Relaxed structures from a DFT study of C on O's site next to interstitial Ga in Ga2O3 (C2/m)

They can include metastable forms and reference structures, such as a clean host or a free molecule. Learned potentials proposed many of the starting structures, and made any amorphous part.

A periodic cell (CGa69O101, charge +3), relaxed in HSE06:
171
Lattice="-3.3664 -4.563 -11.2802 -1.3865 -12.168 5.6401 -10.8923 6.084 -5.6401" pbc="T T T"
Ga -13.649 1.531 -15.369
O -13.06 -1.46 -13.586
O -13.079 1.476 -13.581
O -13.083 -4.554 -13.496
Ga -11.941 0.024 -13.458
Ga -10.223 -3.084 -12.961
O -9.222 -4.589 -12.667
O -9.116 -1.693 -12.588
Ga -13.412 -6.097 -12.337
Ga -13.444 -3.085 -12.318
O -11.588 -2.986 -11.675
O -11.556 -6.084 -11.638
O -5.408 -4.585 -11.638
O -11.836 0.006 -11.628
O -13.585 -7.636 -10.913
O -7.483 -6.1 -10.92
O -13.596 -4.56 -10.925
O -7.436 -3.102 -10.894
O -9.607 1.499 -10.527
Ga -11.686 -10.578 -10.296
Ga -5.606 -6.098 -10.252
Ga -11.808 1.557 -10.296
Ga -11.723 -7.598 -10.189
Ga -11.724 -4.574 -10.221
Ga -5.573 -3.064 -10.214
Ga -11.698 -1.54 -10.224
O -9.8 -1.529 -9.953
O -9.811 -7.603 -9.91
O -3.694 -6.099 -9.947
O -9.818 -4.562 -9.93
O -9.817 -10.654 -9.798
Ga -8.736 -0.073 -9.689
Ga -8.81 -9.104 -9.59
Ga -8.829 -6.079 -9.619
Ga -8.817 -3.058 -9.635
O -5.923 -7.624 -9.099
O -12.083 -6.075 -9.067
O -5.916 -4.582 -9.086
O -12.053 -3.034 -9.081
O -5.875 -1.544 -9.061
O -11.945 0.05 -9.121
O -11.949 3.018 -9.1
O -12.009 -9.153 -9.031
O -11.894 -12.185 -8.931
O -8.66 -12.181 -7.853
O -8.339 -6.045 -7.852
O -8.356 -3.025 -7.863
O -8.417 0.033 -7.911
O -8.318 -9.059 -7.829
Ga -10.607 -12.152 -7.475
Ga -5.416 -10.654 -7.303
Ga -5.522 -7.638 -7.329
Ga -11.61 -6.062 -7.293
Ga -5.527 -4.539 -7.317
Ga -11.598 -3.03 -7.299
Ga -5.44 -1.522 -7.289
Ga -11.587 0.017 -7.304
Ga -11.607 3.052 -7.298
Ga -11.56 -9.136 -7.228
O -4.537 -6.086 -7.072
O -4.426 -12.169 -7.01
O -4.439 -9.105 -7.043
O -10.608 -7.558 -7.016
O -10.614 -4.546 -7.015
O -4.456 -3.068 -7.029
O -10.611 -1.507 -7.028
O -10.599 1.539 -7.04
O -10.61 4.565 -7.012
Ga -8.7 -7.533 -6.676
Ga -8.71 -4.535 -6.691
Ga -2.585 -2.969 -6.69
Ga -8.701 -1.51 -6.718
Ga -8.698 1.511 -6.713
Ga -8.582 -13.823 -6.616
Ga -8.622 -10.489 -6.585
C -10.616 -10.596 -6.368
Ga -2.995 -6.091 -6.124
O -6.744 -13.711 -6.025
O -6.792 -10.655 -6.027
O -13.047 -9.124 -6.01
O -6.783 -7.569 -5.989
O -12.954 -6.081 -5.998
O -6.815 -4.539 -5.997
O -6.815 -1.497 -6.027
O -6.805 1.526 -6.049
O -8.853 -6.054 -5.267
O -8.863 -3.031 -5.29
O -2.739 -1.501 -5.267
O -8.851 0.018 -5.314
O -8.839 3.069 -5.281
O -8.747 -12.316 -5.24
O -8.748 -8.975 -5.187
O -2.809 -7.683 -5.188
O -2.848 -4.482 -5.191
Ga -6.922 2.968 -4.692
Ga -6.923 -12.19 -4.573
Ga -13.118 -7.583 -4.602
Ga -6.969 -6.068 -4.607
Ga -7.005 -3.02 -4.595
Ga -6.971 -0.014 -4.602
Ga -6.934 -9.097 -4.537
O -5.059 -15.189 -4.279
O -5.026 -12.169 -4.283
O -5.056 -9.167 -4.263
O -11.194 -7.606 -4.3
O -5.003 -6.076 -4.325
O -11.194 -4.564 -4.255
O -5.105 -2.979 -4.27
O -11.167 -1.526 -4.267
O -5.067 0.026 -4.268
O -11.204 1.476 -4.285
Ga -10.276 3.006 -4.088
Ga -4.042 -13.685 -3.991
Ga -4.031 -10.666 -3.976
Ga -10.156 -9.075 -4.022
Ga -10.208 -6.081 -3.981
Ga -10.193 -3.051 -3.986
Ga -4.078 -1.486 -3.972
Ga -10.17 -0.018 -3.991
Ga -4.157 -7.646 -3.865
Ga -4.201 -4.491 -3.864
O -7.308 1.537 -3.461
O -7.296 -10.652 -3.441
O -7.215 -7.565 -3.398
O -7.257 -4.563 -3.434
O -7.347 -1.507 -3.437
O -3.609 -13.677 -2.214
O -3.587 -10.64 -2.203
O -9.787 -9.149 -2.246
O -3.592 -7.598 -2.16
O -9.721 -6.106 -2.204
O -3.604 -4.558 -2.166
O -9.716 -3.053 -2.213
O -3.585 -1.546 -2.211
O -3.528 1.468 -2.212
Ga -6.812 -10.65 -1.677
Ga -6.834 -4.564 -1.655
Ga -6.855 -1.536 -1.666
Ga -6.821 -7.597 -1.622
O -5.841 -12.168 -1.365
O -11.963 -4.592 -1.362
O -5.855 -3.046 -1.376
O -5.841 -9.124 -1.349
O -5.846 -6.077 -1.307
Ga -10.095 -7.61 -1.058
Ga -10.061 -4.564 -1.071
Ga -3.937 -0.038 -1.055
Ga -3.935 -12.151 -1.043
Ga -3.918 -9.143 -1.027
Ga -3.926 -6.074 -1.009
Ga -3.952 -3.036 -1.016
O -2.037 -9.122 -0.352
O -2.037 -6.08 -0.367
O -8.182 -4.578 -0.363
O -2.054 -3.058 -0.368
O -8.172 -7.614 -0.313
O -4.099 -10.63 0.371
O -4.064 -7.602 0.359
O -10.213 -6.132 0.395
O -4.114 -4.58 0.387
Ga -2.229 -4.59 1.045
Ga -2.211 -10.642 1.057
Ga -2.169 -7.614 1.051
O -6.435 -9.123 1.383
Ga -5.403 -7.61 1.569
Ga -5.432 -10.649 1.675
O -2.549 -12.17 2.202
O -2.551 -9.116 2.219
O -2.563 -6.109 2.216
Ga -2.105 -12.169 3.974
Ga -2.025 -9.14 3.974

A periodic cell (CGa69O101, charge +1), relaxed in HSE06:
171
Lattice="-3.3664 -4.563 -11.2802 -1.3865 -12.168 5.6401 -10.8923 6.084 -5.6401" pbc="T T T"
Ga -13.479 1.559 -15.236
O -13.113 -4.558 -13.498
O -13.094 -1.508 -13.482
O -13.088 1.537 -13.463
Ga -10.197 -3.056 -12.953
Ga -10.198 -0.021 -12.947
O -9.203 -4.572 -12.673
O -9.209 -1.54 -12.647
Ga -13.448 -6.085 -12.36
Ga -13.441 -3.028 -12.357
Ga -13.423 0.011 -12.311
O -11.586 -6.087 -11.663
O -5.297 -4.492 -11.706
O -11.579 -3.013 -11.69
O -11.543 0.001 -11.646
O -7.205 -6.081 -10.962
O -13.624 -7.592 -10.904
O -13.619 -4.58 -10.907
O -7.436 -3.095 -10.897
O -13.609 -1.513 -10.926
Ga -5.174 -6.084 -10.702
Ga -11.787 -7.708 -10.317
Ga -11.783 -4.468 -10.321
Ga -11.707 1.518 -10.262
Ga -11.704 -10.685 -10.242
Ga -5.559 -3.017 -10.245
Ga -11.719 -1.495 -10.235
O -9.899 -4.485 -10.057
O -9.903 -7.689 -10.049
O -3.533 -6.079 -9.898
O -9.806 -1.52 -9.928
O -9.796 1.524 -9.917
Ga -8.823 -9.109 -9.63
Ga -8.832 -3.057 -9.631
Ga -8.816 -0.004 -9.625
Ga -9.799 -6.086 -9.154
O -12.06 -12.195 -9.078
O -12.112 -9.173 -9.092
O -5.84 -7.522 -9.058
Ga -7.12 -6.076 -9.094
O -5.847 -4.631 -9.052
O -12.107 -3.008 -9.089
O -5.904 -1.526 -9.081
O -12.058 0.017 -9.08
O -12.06 3.034 -9.109
O -11.782 -6.087 -9.05
O -8.355 -9.172 -7.864
O -8.358 -3.001 -7.866
O -8.326 -0.007 -7.859
O -8.346 -12.18 -7.847
C -8.456 -6.084 -7.845
Ga -11.49 2.994 -7.398
Ga -5.458 -13.673 -7.299
Ga -5.466 -10.65 -7.295
Ga -11.628 -9.157 -7.323
Ga -11.638 -3.026 -7.315
Ga -5.477 -1.504 -7.299
Ga -11.594 -0.009 -7.309
Ga -5.392 -7.611 -7.22
Ga -11.643 -6.089 -7.158
Ga -5.389 -4.533 -7.217
O -4.467 -12.161 -7.01
O -10.615 -10.661 -7.022
O -4.447 -9.145 -7.018
O -10.681 -7.639 -6.976
O -4.433 -6.074 -6.989
O -10.683 -4.54 -6.973
O -4.44 -3 -7.028
O -10.617 -1.527 -7.021
O -10.56 1.481 -7.027
O -10.618 4.557 -6.984
Ga -8.684 -13.689 -6.693
Ga -8.695 -10.657 -6.7
Ga -8.68 -7.625 -6.681
Ga -8.681 -4.544 -6.677
Ga -2.54 -3.021 -6.676
Ga -8.696 -1.518 -6.698
Ga -8.654 1.504 -6.706
O -6.797 -13.694 -6
O -6.802 -10.653 -6.002
O -12.952 -9.131 -6.006
O -6.743 -7.633 -5.953
O -12.999 -6.081 -5.962
O -6.742 -4.529 -5.952
O -6.8 -1.518 -5.997
O -6.787 1.518 -6.009
O -8.854 -12.178 -5.282
O -8.848 -9.115 -5.293
O -2.716 -4.562 -5.276
O -8.851 -3.055 -5.29
O -2.725 -1.519 -5.28
O -8.85 -0.009 -5.284
O -8.825 3.025 -5.297
O -8.833 -6.085 -5.171
Ga -6.974 -12.155 -4.595
Ga -6.951 -9.113 -4.585
Ga -13.116 -7.608 -4.605
Ga -6.97 -6.081 -4.557
Ga -6.948 -3.047 -4.579
Ga -6.96 -0.017 -4.59
Ga -6.94 3.024 -4.603
O -5.043 -15.224 -4.25
O -5.061 -12.164 -4.268
O -5.034 -9.124 -4.259
O -11.213 -4.572 -4.251
O -5.028 -3.04 -4.258
O -11.19 -1.529 -4.275
O -5.043 0 -4.268
O -11.175 1.532 -4.26
O -11.213 -7.605 -4.25
O -5.041 -6.082 -4.243
Ga -4.085 -13.682 -3.968
Ga -4.074 -10.646 -3.968
Ga -10.194 -9.118 -4.005
Ga -4.047 -7.601 -3.972
Ga -10.204 -6.09 -3.967
Ga -4.049 -4.564 -3.967
Ga -10.202 -3.057 -4.003
Ga -4.056 -1.518 -3.97
Ga -10.198 -0.011 -3.995
Ga -10.118 3.01 -3.975
O -7.303 -10.636 -3.439
O -7.284 -7.612 -3.405
O -7.287 -4.55 -3.408
O -7.297 -1.527 -3.427
O -7.302 1.512 -3.443
O -3.571 -13.664 -2.209
O -3.575 -10.659 -2.203
O -9.757 -9.127 -2.22
O -3.586 -7.605 -2.197
O -9.779 -6.107 -2.193
O -3.586 -4.561 -2.19
O -9.744 -3.043 -2.223
O -3.567 -1.517 -2.201
O -3.594 1.518 -2.198
Ga -6.839 -10.633 -1.668
Ga -6.811 -4.55 -1.651
Ga -6.813 -7.596 -1.645
Ga -6.843 -1.524 -1.645
O -5.862 -12.16 -1.384
O -5.837 -9.126 -1.364
O -11.963 -4.525 -1.374
O -5.825 -3.027 -1.375
O -5.831 -6.072 -1.344
Ga -10.065 -4.573 -1.085
Ga -3.928 -3.042 -1.052
Ga -3.936 0.003 -1.053
Ga -3.974 -12.161 -1.037
Ga -3.936 -9.125 -1.044
Ga -10.059 -7.622 -1.042
Ga -3.923 -6.086 -1.047
O -2.068 -9.113 -0.352
O -8.171 -7.615 -0.364
O -2.038 -6.075 -0.361
O -8.208 -4.593 -0.408
O -1.926 -3.11 -0.431
O -4.115 -10.636 0.365
O -4.095 -7.58 0.369
O -10.221 -6.09 0.35
O -4.061 -4.503 0.39
Ga -2.212 -7.603 1.05
Ga -2.184 -4.582 1.034
Ga -2.231 -10.624 1.051
O -6.426 -9.123 1.378
O -6.434 -6.084 1.362
Ga -5.449 -10.646 1.667
Ga -5.44 -7.598 1.661
O -2.566 -12.162 2.184
O -2.564 -9.115 2.214
O -2.53 -6.068 2.205
Ga -1.99 -12.13 3.892

A periodic cell (CGa69O101, charge +3), relaxed in DD-r2SCAN (26.5% exact exchange):
171
Lattice="-3.3153 -4.5262 -11.2031 -1.3831 -12.0698 5.6015 -10.7797 6.0349 -5.6015" pbc="T T T"
Ga -13.492 1.518 -15.264
O -12.912 -1.446 -13.489
O -12.933 1.455 -13.482
O -12.926 -4.517 -13.406
Ga -11.789 0.021 -13.369
Ga -10.106 -3.063 -12.873
O -9.107 -4.555 -12.585
O -9.006 -1.68 -12.511
Ga -13.26 -6.048 -12.255
Ga -13.295 -3.059 -12.236
O -11.42 -6.037 -11.557
O -5.332 -4.55 -11.557
O -11.453 -2.966 -11.594
O -11.69 0.001 -11.553
O -7.395 -6.052 -10.852
O -13.449 -4.525 -10.858
O -13.438 -7.576 -10.845
O -7.347 -3.077 -10.826
O -9.508 1.483 -10.45
Ga -11.555 -10.496 -10.229
Ga -5.537 -6.051 -10.184
Ga -11.594 -4.537 -10.156
Ga -11.57 -1.528 -10.16
Ga -11.663 1.541 -10.232
Ga -11.593 -7.539 -10.125
Ga -5.503 -3.039 -10.147
O -3.644 -6.053 -9.875
O -9.708 -4.527 -9.861
O -9.69 -1.518 -9.886
O -9.7 -7.544 -9.84
O -9.703 -10.571 -9.727
Ga -8.722 -6.031 -9.553
Ga -8.71 -3.035 -9.57
Ga -8.636 -0.07 -9.626
Ga -8.701 -9.033 -9.525
O -11.821 0.048 -9.061
O -11.888 -9.081 -8.974
O -5.862 -7.566 -9.041
O -11.96 -6.028 -9.009
O -5.853 -4.546 -9.028
O -11.93 -3.01 -9.023
O -5.811 -1.531 -9.002
O -11.823 2.99 -9.042
O -11.761 -12.09 -8.882
O -8.315 0.032 -7.86
O -8.548 -12.084 -7.801
O -8.217 -8.99 -7.775
O -8.235 -5.999 -7.799
O -8.252 -3.003 -7.812
Ga -10.481 -12.056 -7.443
Ga -5.354 -10.57 -7.256
Ga -5.465 -7.579 -7.283
Ga -5.471 -4.504 -7.272
Ga -11.478 -3.006 -7.253
Ga -11.467 0.016 -7.259
Ga -11.489 3.026 -7.253
Ga -11.447 -9.056 -7.184
Ga -11.492 -6.013 -7.248
Ga -5.379 -1.511 -7.242
O -4.367 -12.072 -6.968
O -4.384 -9.032 -7.001
O -10.492 -7.496 -6.974
O -4.489 -6.039 -7.027
O -10.497 -4.51 -6.973
O -4.403 -3.046 -6.987
O -10.494 -1.496 -6.985
O -10.483 1.526 -6.994
O -10.495 4.527 -6.966
Ga -8.603 -1.499 -6.674
Ga -8.601 1.497 -6.667
Ga -8.485 -13.711 -6.573
Ga -8.604 -7.476 -6.629
Ga -8.613 -4.501 -6.646
Ga -2.55 -2.95 -6.643
Ga -8.525 -10.409 -6.537
C -10.511 -10.512 -6.341
Ga -2.944 -6.042 -6.11
O -6.663 -13.602 -5.982
O -6.709 -10.571 -5.982
O -12.909 -9.047 -5.971
O -12.816 -6.033 -5.956
O -6.738 -4.503 -5.952
O -6.736 -1.485 -5.985
O -6.725 1.513 -6.005
O -6.705 -7.511 -5.944
O -8.771 -3.006 -5.26
O -8.759 0.018 -5.282
O -8.656 -12.212 -5.211
O -8.659 -8.909 -5.156
O -2.771 -7.619 -5.166
O -8.762 -6.007 -5.235
O -2.805 -4.449 -5.169
O -2.706 -1.491 -5.237
O -8.747 3.044 -5.243
Ga -6.846 2.944 -4.661
Ga -12.985 -7.524 -4.574
Ga -6.894 -6.02 -4.576
Ga -6.93 -2.997 -4.567
Ga -6.896 -0.013 -4.574
Ga -6.847 -12.092 -4.544
Ga -6.859 -9.024 -4.509
O -4.97 -12.072 -4.252
O -11.081 -7.548 -4.271
O -4.951 -6.027 -4.291
O -11.093 1.459 -4.252
O -5.004 -15.066 -4.247
O -4.998 -9.093 -4.233
O -11.081 -4.53 -4.224
O -5.048 -2.956 -4.24
O -11.055 -1.516 -4.236
O -5.012 0.027 -4.237
Ga -10.17 2.977 -4.06
Ga -3.989 -13.575 -3.965
Ga -3.977 -10.58 -3.951
Ga -10.053 -9.009 -3.995
Ga -10.098 -6.035 -3.953
Ga -10.083 -3.03 -3.96
Ga -10.059 -0.021 -3.965
Ga -4.027 -1.474 -3.946
Ga -4.099 -7.583 -3.848
Ga -4.139 -4.456 -3.847
O -7.225 -10.567 -3.419
O -7.15 -7.505 -3.376
O -7.193 -4.526 -3.411
O -7.276 -1.495 -3.416
O -7.237 1.525 -3.437
O -3.563 -13.571 -2.2
O -3.538 -10.556 -2.19
O -9.683 -9.077 -2.231
O -3.54 -7.538 -2.153
O -9.617 -6.059 -2.189
O -3.552 -4.523 -2.158
O -9.61 -3.03 -2.2
O -3.535 -1.536 -2.198
O -3.482 1.455 -2.198
Ga -6.747 -10.565 -1.668
Ga -6.789 -1.527 -1.658
Ga -6.756 -7.537 -1.614
Ga -6.769 -4.529 -1.647
O -5.779 -12.072 -1.361
O -11.844 -4.558 -1.356
O -5.791 -3.024 -1.372
O -5.778 -9.051 -1.345
O -5.783 -6.03 -1.304
Ga -9.994 -7.551 -1.051
Ga -9.96 -4.528 -1.064
Ga -3.893 -12.055 -1.037
Ga -3.873 -9.07 -1.026
Ga -3.882 -6.027 -1.009
Ga -3.908 -3.015 -1.012
Ga -3.893 -0.04 -1.048
O -2.011 -6.033 -0.363
O -8.098 -4.543 -0.359
O -2.029 -3.036 -0.363
O -2.011 -9.051 -0.349
O -8.09 -7.554 -0.313
O -4.023 -7.543 0.345
O -4.061 -10.546 0.362
O -10.117 -6.086 0.393
O -4.077 -4.546 0.376
Ga -2.191 -10.558 1.046
Ga -2.149 -7.554 1.039
Ga -2.211 -4.556 1.034
O -6.372 -9.048 1.376
Ga -5.338 -7.549 1.557
Ga -5.374 -10.564 1.662
O -2.534 -12.074 2.185
O -2.538 -9.043 2.202
O -2.553 -6.063 2.2
Ga -2.095 -12.073 3.944
Ga -2.014 -9.068 3.944

A periodic cell (CGa69O101, charge +1), relaxed in DD-r2SCAN (26.5% exact exchange):
171
Lattice="-3.3153 -4.5262 -11.2031 -1.3831 -12.0698 5.6015 -10.7797 6.0349 -5.6015" pbc="T T T"
Ga -13.316 1.548 -15.126
O -12.96 -4.521 -13.4
O -12.941 -1.496 -13.384
O -12.932 1.525 -13.365
Ga -10.086 -3.031 -12.859
Ga -10.087 -0.022 -12.855
O -9.093 -4.535 -12.585
O -9.1 -1.528 -12.559
Ga -13.303 -6.036 -12.27
Ga -13.295 -3.004 -12.266
Ga -13.276 0.011 -12.223
O -11.456 -6.038 -11.574
O -5.229 -4.457 -11.617
O -11.45 -2.989 -11.601
O -11.413 0.001 -11.559
O -7.128 -6.032 -10.885
O -13.482 -7.529 -10.829
O -13.478 -4.543 -10.832
O -7.35 -3.069 -10.821
O -13.468 -1.502 -10.85
Ga -5.108 -6.034 -10.612
Ga -11.577 -10.598 -10.171
Ga -11.662 -7.644 -10.243
Ga -11.658 -4.433 -10.246
Ga -5.488 -2.994 -10.171
Ga -11.594 -1.484 -10.163
Ga -11.584 1.506 -10.187
O -9.794 -7.63 -9.977
O -9.79 -4.446 -9.984
O -9.7 -1.508 -9.852
O -3.476 -6.03 -9.825
O -9.691 1.512 -9.842
Ga -8.718 -9.036 -9.56
Ga -8.727 -3.031 -9.561
Ga -8.713 -0.003 -9.554
Ga -9.692 -6.037 -9.093
O -11.942 -12.095 -9.012
O -11.99 -9.098 -9.027
O -5.767 -7.458 -8.998
O -11.662 -6.038 -8.983
Ga -7.044 -6.027 -9.034
O -5.774 -4.597 -8.993
O -11.984 -2.986 -9.023
O -5.841 -1.516 -9.014
O -11.939 0.016 -9.014
O -11.943 3.01 -9.042
O -8.246 -12.082 -7.788
O -8.257 -9.099 -7.806
C -8.361 -6.035 -7.79
O -8.259 -2.976 -7.808
O -8.227 -0.007 -7.801
Ga -11.514 -9.086 -7.269
Ga -11.522 -3 -7.261
Ga -11.478 -0.009 -7.256
Ga -11.378 2.971 -7.342
Ga -5.402 -13.563 -7.245
Ga -5.411 -10.564 -7.241
Ga -5.335 -7.551 -7.169
Ga -5.331 -4.495 -7.166
Ga -5.42 -1.49 -7.245
Ga -11.526 -6.04 -7.107
O -4.415 -12.063 -6.96
O -10.502 -10.576 -6.973
O -4.394 -9.072 -6.969
O -4.386 -2.975 -6.98
O -10.504 -1.514 -6.971
O -10.449 1.469 -6.979
O -10.57 -7.579 -6.922
O -4.381 -6.025 -6.941
O -10.572 -4.501 -6.918
O -10.505 4.521 -6.936
Ga -8.561 1.492 -6.655
Ga -8.591 -13.58 -6.64
Ga -8.602 -10.571 -6.648
Ga -8.592 -7.564 -6.629
Ga -8.592 -4.507 -6.626
Ga -2.505 -2.995 -6.626
Ga -8.602 -1.506 -6.646
O -6.722 -13.583 -5.95
O -6.728 -10.566 -5.952
O -12.818 -9.057 -5.957
O -6.71 1.505 -5.959
O -6.67 -7.572 -5.908
O -12.865 -6.031 -5.913
O -6.668 -4.492 -5.907
O -6.725 -1.506 -5.947
O -8.76 -9.042 -5.255
O -8.763 -3.029 -5.252
O -8.735 3 -5.262
O -8.766 -12.08 -5.244
O -2.687 -4.525 -5.24
O -2.695 -1.506 -5.244
O -8.76 -0.009 -5.247
O -8.747 -6.036 -5.137
Ga -6.904 -12.057 -4.559
Ga -6.882 -9.04 -4.551
Ga -12.99 -7.547 -4.569
Ga -6.889 -0.016 -4.554
Ga -6.868 3.001 -4.568
Ga -6.899 -6.031 -4.526
Ga -6.879 -3.021 -4.544
O -4.988 -15.101 -4.215
O -5.011 -12.065 -4.231
O -4.984 -9.049 -4.223
O -11.105 -7.544 -4.212
O -4.99 -6.033 -4.208
O -11.104 -4.535 -4.213
O -4.978 -3.014 -4.223
O -11.08 -1.516 -4.238
O -4.992 0.001 -4.232
O -11.062 1.52 -4.224
Ga -10.088 -9.044 -3.972
Ga -10.097 -3.032 -3.97
Ga -10.09 -0.012 -3.962
Ga -4.038 -13.571 -3.937
Ga -4.028 -10.559 -3.936
Ga -4 -7.539 -3.94
Ga -10.101 -6.041 -3.935
Ga -4.001 -4.526 -3.935
Ga -4.008 -1.505 -3.938
Ga -10.007 2.985 -3.941
O -7.239 -10.551 -3.41
O -7.219 -7.55 -3.379
O -7.221 -4.513 -3.382
O -7.232 -1.514 -3.398
O -7.238 1.502 -3.414
O -3.524 -13.552 -2.191
O -3.53 -10.572 -2.185
O -9.653 -9.054 -2.201
O -3.542 -7.542 -2.178
O -9.674 -6.058 -2.176
O -3.541 -4.524 -2.171
O -9.643 -3.019 -2.202
O -3.521 -1.505 -2.183
O -3.549 1.506 -2.178
Ga -6.778 -10.546 -1.652
Ga -6.752 -7.534 -1.632
Ga -6.75 -4.513 -1.637
Ga -6.781 -1.511 -1.629
O -5.803 -12.061 -1.374
O -5.779 -9.051 -1.354
O -11.849 -4.489 -1.364
O -5.766 -3.002 -1.366
O -5.773 -6.022 -1.334
Ga -9.97 -4.537 -1.073
Ga -3.934 -12.062 -1.024
Ga -3.897 -9.05 -1.032
Ga -9.962 -7.56 -1.032
Ga -3.883 -6.036 -1.033
Ga -3.887 -3.016 -1.04
Ga -3.895 0.002 -1.041
O -8.091 -7.554 -0.355
O -2.015 -6.026 -0.351
O -8.129 -4.556 -0.398
O -1.907 -3.083 -0.419
O -2.047 -9.039 -0.342
O -10.127 -6.04 0.346
O -4.082 -10.549 0.362
O -4.061 -7.519 0.368
O -4.025 -4.468 0.388
Ga -2.216 -10.538 1.048
Ga -2.195 -7.541 1.047
Ga -2.164 -4.544 1.03
O -6.371 -9.048 1.376
O -6.378 -6.035 1.359
Ga -5.397 -10.56 1.662
Ga -5.387 -7.537 1.656
O -2.558 -12.064 2.174
O -2.554 -9.041 2.203
O -2.519 -6.018 2.194
Ga -1.988 -12.033 3.87
